First-principles data

Q: What does B3PW91 give for monoclinic HgMnBr6 (C2/m)?
A: The net magnetization is 0.38 Bohr magnetons per atom.

Task: estimate the HSE06 result for rhombohedral KRhF6 (R-3) ((10-10) in-plane biaxial strain of -1%).
Answer: maximum spin magnetic moment on a single atom 1.357 μB

Q: What does r2SCAN+rVV10 give for TiNb3Se8 (P-3m1)?
A: The computed energy band gap is 0.00 eV.

Task: estimate the r2SCAN+D3(BJ) result for orthorhombic C6H6O7 (P212121) (external pressure of 1.5 GPa) (remark: doubtful).
Answer: hole effective mass m_h* harmonically averaged over directions 7.857 m₀

Q: What does HSE06 give for monoclinic Sn3Hg3Se2Te4 (Cm)?
A: The computed energy band gap is 0.00 eV.

Task: estimate the PET-OMat-S (machine-learned potential) result for tetragonal MnPtNi2 (P4/mmm).
Answer: elastic stiffness coefficient c44 131.7 GPa, ν_H 0.260, isotropic aggregate V_P 4.909 km/s, transverse sound velocity v_t of the polycrystalline aggregate 2.797 km/s and elastic-constant Debye temperature T_D 397.8 K

Q: What does PBEsol give for Ca2Pt2Ga (Immm)?
A: The E_f is -0.93 eV atom⁻¹.

Task: estimate the HSE06+D3(BJ) result for monoclinic C4H9P7 (P21/m).
Answer: DOS near E_F (about ±0.4 eV) 0.059 states/eV per atom

Q: What does r2SCAN give for trigonal Cu2C2N2TeSe (P3m1)?
A: The computed E_g (direct) is 1.466 eV.

Q: What does PBEsol give for orthorhombic cesium lead tribromide?
A: The electron effective mass is 0.65 m₀.

Task: estimate the PBEsol result for tetragonal MgMn2Al5 (I4/mmm).
Answer: DOS near E_F (about ±0.4 eV) 0.566 states/eV per atom, maximum spin magnetic moment on a single atom 2.094 μB, magneto-crystalline anisotropy energy per atom (positive values indicate an easy axis) 0.053 meV atom⁻¹, MAE density (easy axis if positive) 0.562 MJ/m³ and μ_orb of the most magnetic element 0.020 μB

Task: estimate the PBEsol+DMFT result for NiSi2P3 (Imm2).
Answer: largest local d moment surviving at long times in the paramagnet 0.089 μB, largest instantaneous d-electron local moment 0.982 μB and mass enhancement factor 1.252

Task: estimate the r2SCAN+SOC result for orthorhombic HfTiW2Si4 (Pmmm).
Answer: E_f -0.13 eV atom⁻¹

Task: estimate the HSE06 result for YRu12B6 (R-3m) (remark: without LO-TO splitting).
Answer: ω_max(Γ) 638 cm⁻¹

Q: What does rVV10 give for triclinic C14H4S12 (P-1) (external pressure of 6 GPa)?
A: The softest optical mode frequency at q = 0 (negative if unstable) is 72.20 cm⁻¹.

Q: What does HSE06@PBE give for orthorhombic sodium aurate (NaAuO2) (Cmcm) (uniaxial [010] strain of +2%)?
A: The computed energy band gap is 2.89 eV.

Task: estimate the HSE06 result for Tl2InBr4Cl (I4mm) (remark: doubtful: it relaxed to a cell whose proportions differ from the given one's by over 8%).
Answer: E_f -1.03 eV atom⁻¹

Q: What does N12 give for CdHg3S3Te (R3m)?
A: The atomic volume is 27.8 A^3/atom.

Q: What does PBEsol give for trigonal Hg2Pb3SnS6 (P3m1)?
A: The atomic volume is 23.4 A^3/atom.

Q: What does HSE06+D3(BJ) give for C6H8As2 (P21/c) (at 4 GPa)?
A: The computed energy band gap is 1.51 eV.

Task: estimate the AM05 result for RuAl2 (I4/mmm) (-2% uniaxial strain along [110]).
Answer: atomic volume 13.5 A^3/atom

Q: What does MS-B86bl give for tetragonal TaPd6Zn (P4/mmm) (remark: doubtful: it includes the strain energy of another functional's geometry)?
A: The E_f is -0.50 eV atom⁻¹.

Q: What does HSE06 give for trigonal NaAgBaFeV2O8 (P3m1) ((0001)-plane biaxial strain: +2%, cell clamped out of plane) (remark: doubtful: a missing or small moment may come from starting with too little spin, or none)?
A: The computed energy band gap is 2.99 eV.

Task: estimate the PBEsol result for orthorhombic SrRu2Ga5 (Immm) (under +3% shear between [010] and [100]).
Answer: DOS near E_F (about ±0.2 eV) 0.498 states/eV per atom, strain energy 2.450 meV atom⁻¹ and σ_shear 1.424 GPa

Task: estimate the SevenNet-0 (machine-learned potential) result for Al2PSb (Fdd2) (I-4 order).
Answer: atomic volume 24.8 A^3/atom

Q: What does BEEF-vdW give for cubic MgCo6GaC2 (Fm-3m) (remark: doubtful: it includes the strain energy of another functional's geometry)?
A: The E_f is -0.05 eV atom⁻¹.

Task: estimate the GAM result for rhombohedral K3TeO3F3 (R3).
Answer: atomic volume 17.9 A^3/atom

Task: estimate the r2SCAN0 result for AgGaSe2 (P42/m) (on the lattice of AgAlSe2).
Answer: computed E_g (direct) 4.372 eV
As measured, unstrained AgGaSe2 (I-42d) has a band gap of 1.83 eV.

Q: What does LDA give for monoclinic Cd3Be2STe4 (Cm)?
A: The electron effective mass is 0.13 m₀.

Task: estimate the PBEsol result for tetragonal magnesium boron nitride (Mg3BN3) (P4/mmm).
Answer: elastic stiffness coefficient c33 271.4 GPa, elastic stiffness coefficient c44 20.89 GPa, ν_H 0.313, isotropic aggregate V_P 8.228 km/s, transverse sound velocity v_t of the polycrystalline aggregate 4.292 km/s and elastic-constant Debye temperature T_D 649.9 K

Task: estimate the r2SCAN result for monoclinic Ca2RhZnO6 (C2/m).
Answer: maximum spin magnetic moment on a single atom 1.483 μB and median optical transition energy E_med 1.179 eV

Task: estimate the PBEsol result for tetragonal SrCaS4 (P4/nbm).
Answer: E_f -1.45 eV atom⁻¹